DFT results

B3LYP-D4/C-PCM gives the aqueous cleavage of the Si-N bond of Si(NH2)3-NH2 (a cluster model of silicon nitride) by acid hydrolysis with H3O⁺ (2 further explicit waters, etchant at 1 mol/L, associative path) (remark: this method missed its lab check; ωB97M-V's Si-N barriers are far below those from measured etch rates) a Gibbs free energy at 25 °C of the upper point relative to the lower point (points taken from the ωB97M-V barrier) of 26.6 kJ/mol.